Task: estimate the HSE result for SnGa2GeP4 (space group Fmm2) (on the lattice of SnIn2GeP4).
Answer: calculated band gap 0.00 eV